Calculated properties

According to GGA-PBE, Li2SiO3 (space group Cmc21) (under biaxial strain of -1.6% in the (100) plane) has a calculated band gap of 5.63 eV.
At the HSE06@PBE level, ordered ZnS0.25Se0.5Te0.25 (space group I-4) shows a calculated smallest direct gap of 2.067 eV.
At the DFT-LDA level, Nb2WMoS8 (space group Cm) (-4.5% uniaxial strain along [001]) shows a volume of 17.1 Å³ per atom.
According to HSE06@PBE, PbCdGeS4 (space group I-4) (under biaxial strain of -1.2% in the (001) plane) (remark: doubtful: the step to a band edge, which was taken from another method's bands, may not hold here) has a calculated band gap of 2.75 eV.